Computed values

rev-vdW-DF2 run on AlH(CH3) on the CH3-modified CuAl2(001) slab (θ phase, aluminum termination, initial CH3 surface density 6.8 per nm²), surface cell area 1.46 nm² (remark: the surface itself rearranges; the layer rearranges into a higher form than its reference, and a lower one may exist) finished: sum of net atomic Bader charges over the adsorbate = 0.15 e, adsorption-induced work function change = -0.02 eV, upper end of the adsorbate's harmonic vibrational spectrum = 3029 cm⁻¹
r2SCAN+rVV10 run on atomic O adsorbed on amorphous HfO2 with 6.7 F per nm², coverage 0.84 per nm² (remark: one small patch, and a learned potential made the glass; the surface is metastable, as it has a lower form; a bond of the surface opens) finished: adsorbate charge state from Bader charge analysis (net charge, electron gain negative) = -0.68 e, vacuum-level change caused by the adsorbate = 0.21 eV, magnitude of the net Hirshfeld spin moment on the adsorbate = 0.00 Bohr magnetons
r2SCAN+rVV10 run on SiH4 on α-SiO2(0001) (quartz) with 9.7 F/nm², molecular adsorption, coverage 0.70 nm⁻² finished: adsorbate charge state from Bader charge analysis (net charge, electron gain negative) = 0.02 e, vacuum-level change caused by the adsorbate = -0.02 eV
rev-vdW-DF2 run on Ru(chd) adsorbed on Ru(10-11), chd: 1,3-cyclohexadiene finished: sum of net atomic Bader charges over the adsorbate = -0.23 e, ΔΦ_ads at an area of 0.93 nm² per adsorbate = -0.94 eV, upper end of the adsorbate's harmonic vibrational spectrum = 3032 cm⁻¹
rev-vdW-DF2 run on CH on Rh(211) finished: sum of net atomic Bader charges over the adsorbate = -0.39 e, ΔΦ_ads at an area of 1.07 nm² per adsorbate = -0.09 eV, upper end of the adsorbate's harmonic vibrational spectrum = 2894 cm⁻¹
r2SCAN+rVV10 run on N2 on the bare Cu2O(111) surface, molecular adsorption, coverage 0.81 nm⁻² (remark: distant slab atoms move, so it may depend on the cell's size; the surface is metastable, as it has a lower form) finished: adsorbate charge state from Bader charge analysis (net charge, electron gain negative) = -0.10 e, vacuum-level change caused by the adsorbate = -0.25 eV
r2SCAN+rVV10 run on B(NMe2)3 adsorbed on bare Cu(111), coverage 1.14 per nm², intact finished: adsorbate charge state from Bader charge analysis (net charge, electron gain negative) = -0.01 e, work function change upon adsorption = -0.95 eV
rev-vdW-DF2 run on Al(CH3)3 on Al/Ni-terminated NiAl(110) with 3.2 preadsorbed CH2CHCH2 per nm², surface cell area 0.94 nm² finished: sum of net atomic Bader charges over the adsorbate = -0.17 e, adsorption-induced work function change = 0.52 eV, upper end of the adsorbate's harmonic vibrational spectrum = 3018 cm⁻¹
rev-vdW-DF2 run on CCN adsorbed on the (111) facet of CoSi2 with Si as the terminating layer finished: sum of net atomic Bader charges over the adsorbate = -1.90 e, ΔΦ_ads at an area of 1.12 nm² per adsorbate = 0.12 eV, upper end of the adsorbate's harmonic vibrational spectrum = 1829 cm⁻¹
rev-vdW-DF2 run on cyclo[C(CH3)CH2CH2CH2CH2](ads) on Pt(111) finished: sum of net atomic Bader charges over the adsorbate = 0.13 e, ΔΦ_ads at an area of 1.29 nm² per adsorbate = -0.81 eV, upper end of the adsorbate's harmonic vibrational spectrum = 2994 cm⁻¹
r2SCAN+rVV10 run on Si(nPr)Cl3 adsorbed on TiN(111), with a full layer of NH in the places of the next N, coverage 1.08 per nm², intact (remark: an idealized termination) finished: adsorbate charge state from Bader charge analysis (net charge, electron gain negative) = -0.01 e, work function change upon adsorption = 0.31 eV
rev-vdW-DF2 run on cyclo[C(CH3)(SiCl2)CHCHCHCH] adsorbed on Si-terminated ZrSi2(021) (axes c < a < b) finished: sum of net atomic Bader charges over the adsorbate = -1.23 e, ΔΦ_ads at an area of 0.92 nm² per adsorbate = -0.66 eV, upper end of the adsorbate's harmonic vibrational spectrum = 3127 cm⁻¹